Simulation summary

Q: What does PBEsol give for a (100) slab of tetragonal Zn$_{2}$CaGe$_{2}$ (space group P4/nmm, No. 129) (4.2 Å slab)?
A: The mean NN distance is 2.628 Å, the separation of the film's two opposite outermost atomic planes is 2.500 Å and the shortest interatomic distance is 2.505 Å.

Task: estimate the LDA result for a (0001) film of Ni (about 8 Å thick, with Fe for the outermost Ni).
Answer: mean NN distance 2.415 Å, thickness d from the bottommost to the topmost atom 5.966 Å and shortest interatomic distance between a substituted site and the remainder of the film 2.415 Å